Cs₂HgSn (1 1 0) [I4̄c2] by r²SCAN (remark: perhaps lowered by a distortion) -> surface energy 0.14 J/m2
As₂TeSe₂ (011̄8) [R3m] by r²SCAN+D4 -> surface energy 0.28 J/m2